| crystal | space group | system | theory | remark | result |
|---|---|---|---|---|---|
| Ir interstitial in a-HfO2 | - | charge q = +3, EF − E_VBM = Eg/2, mean of the per-cell minimum-energy sites | DD-PBE0 on r2SCAN geometries | not checked against measurements; a learned potential made the glass; the glass settled further in some cells | solution energy relative to an isolated Ir atom -3.29 eV |
| Cu interstitial in amorphous SiOCN with an H content of 11% | - | charge q = +1, EF − E_VBM = Eg/2, mean of the per-cell minimum-energy sites | r2SCAN | not checked against measurements; the glass is a bond-switching model | solution energy referenced to bulk Cu 2.10 eV; solution energy relative to an isolated Cu atom -1.80 eV |
| Os | P63/mmc, No. 194 | substitutional W dopant | optB86b-vdW on r2SCAN geometries | not checked against measurements | solution energy of W relative to bulk W -0.36 eV |
| an extra Co atom in porous organosilicate glass (SiCOH) with two methyl groups to three Si | - | charge +1, Fermi level at mid-gap, mean over cells' lowest sites | HSE06 on r2SCAN geometries | not checked against measurements; the glass is a bond-switching model | solution energy relative to an isolated Co atom -1.56 eV |
| Zn interstitial in a-Ta4N5 | - | geometry-optimized from the largest cavities, site average | RPBE on r2SCAN geometries | not checked against measurements; a learned potential made the glass; the glass settled further at some sites | solution energy referenced to bulk Zn 1.30 eV |
| MoSi2 | I4/mmm, No. 139 | Al atom occupying a Si lattice site | optB86b-vdW on r2SCAN geometries | not checked against measurements; may not be converged with the cell's size | solution energy of Al relative to bulk Al and bulk Si 0.03 eV |
| Al2Cu | I4/mcm, No. 140 | Mg atom occupying a Cu lattice site | PBEsol on r2SCAN geometries | not checked against measurements | solution energy of Mg relative to bulk Mg and bulk Cu 1.67 eV |
| WSi2 | I4/mmm, No. 139 | Li atom occupying a W lattice site, Δμi ≤ 0 and vacancy E_f ≥ 0 as the only bounds on the rich limits, no limits from other compounds | r2SCAN | not checked against measurements; may not be converged with the cell's size | solution energy of Li under W-rich conditions, relative to bulk Li 2.34 eV; solution energy of Li under Si-rich conditions, relative to bulk Li 1.41 eV |